First-principles data

## hydroxylated α-cristobalite SiO2(101) (single silanols, 4.9 OH/nm²), band of the Si-O stretch of OH bonded to Si (mixed with the motion of the slab's own bonds; bend of OH bonded to Si; the higher in wavenumber of 2 such; 4 modes per cell) at the reacting site before the step Ga-O-H* + HfCl4 → Ga-O-HfCl3* + HCl (earlier: GaMe3 binds at O-H and loses Me as CH4, then H2O replaces the grafted group's Me with OH, releasing CH4 (twice)), 1.6 nm² cell
rev-vdW-DF2 results
average length of the stretching bonds: 1.638 Å

## clean Ru(0001), band of the symmetric Ru-N stretch of NH2 bonded to two Ru (one mode per cell) at the reacting site after the step NH3 → NH2* + H* (NH3 dissociates at a bond to H), 1.0 nm² cell
PBEsol results
remark: the product may have lower forms
average length of the stretching bonds: 2.086 Å